First-principles data

Q: What does DFT (r2SCAN) give for ruthenium monoaluminide (RuAl) [Pm$\bar{3}$m] (uniaxial tension along [111] superimposed on a constant hydrostatic pressure of 4 GPa, other stress components relaxed, stress and strain relative to the hydrostatic state) (remark: run without spin, though a magnetic state lies lower at the highest stress; past the first instability in r2SCAN)?
A: The minimum Ru–Al distance at maximum stress among atoms that are neighbors in the unstrained crystal is 2.52 Å, the longest Ru-Al distance at maximum stress among pairs that are neighbours in the undeformed lattice is 3.02 Å, the d$_{min}$(Ru–Ru) at peak stress (neighbor pairs of the unstrained lattice) is 3.07 Å, the d$_{max}$(Ru–Ru) at peak stress over the neighbour pairs of the undeformed lattice is 3.07 Å, the d$_{min}$(Al–Al) at peak stress (neighbor pairs of the unstrained lattice) is 3.07 Å and the d$_{max}$(Al–Al) at peak stress over the neighbour pairs of the undeformed lattice is 3.07 Å.